DFT-PBEsol run on Cs₂NaAgF₆ (Fm3̄m, No. 225) finished: calculated electronic band gap = 0.00 eV
HSE06@PBE run on Ge₃Si₃N₈ (P6̄, No. 174), (0001) in-plane biaxial strain of -2.25%, no out-of-plane cell relaxation finished: calculated electronic band gap = 5.00 eV
GW (G₀W₀@PBE) run on MgZrO3 (P4mm) finished: calculated electronic band gap = 3.63 eV
PW91 run on MnFe₂ (Fmmm, No. 69), +3% shear, axes [001] and [100] finished: calculated electronic band gap = 0.00 eV
DFT-r2SCAN run on In₄PAs₂Sb (P3m1, No. 156), ordered, space group P3m1, 20% unlike pairs finished: calculated electronic band gap = 0.00 eV
PBE+D3(BJ) run on Sb₂OTe₂, two-dimensional crystal, in-plane ε_xx = ε_yy = +1.5% finished: calculated electronic band gap = 1.01 eV
PBE+rVV10L run on simple cubic elemental tin finished: calculated electronic band gap = 0.00 eV; vs measured: Sn (α (gray tin)): band gap = 0.0 eV
GFN1-xTB (tight binding) run on 14H-carborundum, ε_biax = +0.5% in the (101̄0) plane finished: calculated electronic band gap = 2.13 eV; vs measured: unstrained SiC (α, P63mc): band gap = 2.9 eV (indirect, approximate)
DFT-PBEsol run on LiNbSe₃ (R3̄c, No. 167), at p = 4 GPa finished: calculated electronic band gap = 0.00 eV
DFT-r2SCAN run on CoCuGe₂ (Pmn2₁, No. 31), ε_biax = +1% in the (100) plane finished: calculated electronic band gap = 0.00 eV
DFT (LDA) run on manganous sulfate (MnSO₄) (Cmcm, No. 63), (100) in-plane biaxial strain of +1.5%, no out-of-plane cell relaxation finished: calculated electronic band gap = 1.62 eV
DFT-r2SCAN run on MgZr₂N₃I (P4/mmm, No. 123) finished: calculated electronic band gap = 0.00 eV
DFT-PBE run on NiFe₂Co (I4/mmm, No. 139) finished: calculated electronic band gap = 0.00 eV
DFT-PBE run on Pb₂RuO₄ (I4/mmm, No. 139) finished: calculated electronic band gap = 0.00 eV
DFT-PBEsol run on ZrAg (R3̄m, No. 166) finished: calculated electronic band gap = 0.00 eV
DFT-HSE06 run on disilicon dinitride oxide (Si₂N₂O) (Cmc2₁, No. 36), ε_biax = -1.5% in the (010) plane finished: calculated electronic band gap = 6.70 eV